First-principles data

At the RPBE level, the (10-12) facet of Mn2TiN3 (manganese titanium nitride) in P-3m1, No. 164 (slab: large) shows an energy of hydrogen adsorption with the revised Perdew–Burke–Ernzerhof (RPBE) functional of -0.22 eV. According to RPBE, the (001) facet of Ni4O3 (nickel oxide) in P2/m, No. 10 has an energy of hydrogen adsorption with the revised Perdew–Burke–Ernzerhof (RPBE) functional of -0.27 eV, an OH adsorption energy (RPBE) of 0.71 eV and an E_ads(H) − E_ads(OH) (RPBE) of -0.98 eV. According to RPBE, the (111) facet of VNi20Sn2B6 (vanadium nickel tin boride) in Fm-3m, No. 225 has an energy of hydrogen adsorption with the revised Perdew–Burke–Ernzerhof (RPBE) functional of -0.45 eV, an OH adsorption energy (RPBE) of 0.27 eV and an E_ads(H) − E_ads(OH) (RPBE) of -0.73 eV. At the RPBE level, the (110) facet of Ni2Cu2Zn3Ge (nickel copper zinc germanide) in Pn-3m, No. 224 (remark: relaxed again to a volume 9% larger than its try's) shows an energy of hydrogen adsorption with the revised Perdew–Burke–Ernzerhof (RPBE) functional of -0.26 eV. According to RPBE, Rh2Cu2Zn2Ge (rhodium copper zinc germanide) in I4/mmm, No. 139 has an energy of hydrogen adsorption with the revised Perdew–Burke–Ernzerhof (RPBE) functional of -0.25 eV. At the RPBE level, the (111) facet of MoGaGe (molybdenum gallium germanide) in Fdd2, No. 43 (slab: large) shows an energy of hydrogen adsorption with the revised Perdew–Burke–Ernzerhof (RPBE) functional of -0.25 eV, an energy of nitrogen adsorption with the revised Perdew–Burke–Ernzerhof (RPBE) functional of -0.32 eV and a ΔE_H* − ΔE_N* (RPBE) of 0.07 eV. At the RPBE level, the (110) facet of NbGaGe (niobium gallium germanide) in Fdd2, No. 43 shows an energy of hydrogen adsorption with the revised Perdew–Burke–Ernzerhof (RPBE) functional of -0.30 eV. According to RPBE, the (001) surface of Ba4WO7 in P21 has an energy of hydrogen adsorption with the revised Perdew–Burke–Ernzerhof (RPBE) functional of 0.36 eV.